Simulation summary

| Crystal | Space group | Functional | Result |
|---|---|---|---|
| PuInCaBr6 | P-31c | r²SCAN+rVV10 | effective mass of electrons in the (001) plane 44 mₑ |
| TiTl2Br2Cl4 | C2/m | r²SCAN+rVV10 | effective mass of electrons at an angle of 2° to the normal of the (100) plane 1.4 mₑ; electron mass parallel to the b-axis 2.9 mₑ; me* (2° from [001]) 2.9 mₑ |
| TaCs2SeCl5 | I4mm | r²SCAN+rVV10 | effective mass of electrons in the (001) plane 1.6 mₑ; electron mass parallel to the c-axis 17 mₑ |
| C4H14N12O2 | P21/c | r²SCAN+rVV10 | effective electron mass at 14° to the ab-plane normal 4.0 mₑ; electron mass parallel to the b-axis 7.9 mₑ; effective electron mass at 14° to the a direction 17 mₑ |